Computed values

A neutral silver-site vacancy (V(Ag)) in AgCaInY (F-43m) (vs. pure elements, 32 atoms/cell) was studied in r2SCAN, where its formation energy equals 0.98 eV.